First-principles data

Formula; Theory; Remark; Result
single Al adatom on uncoated TiN(100); r2SCAN+rVV10; -; "dTS(ad–N), shortest, lowest-barrier hop 2.32 angstrom; saddle-point height over the outermost atom of the clean surface, lowest-energy hopping path 1.87 angstrom; Bader charge at the saddle point of the lowest-barrier hop 0.43 e; abs(ms) of the adatom from Hirshfeld partitioning, saddle point of the lowest-barrier hop 0.00 Bohr magnetons"
a single Ni adatom on bare GaN(10-10); r2SCAN+rVV10; functionals disagree on its spin; "nearest-neighbor N distance at the lowest-energy site 1.84 angstrom; had at the global-minimum site (zero at the clean surface's outermost atom) 1.44 angstrom; Bader charge at the lowest-energy site 0.22 e; absolute Hirshfeld spin moment of the adatom at its most stable site 0.33 Bohr magnetons"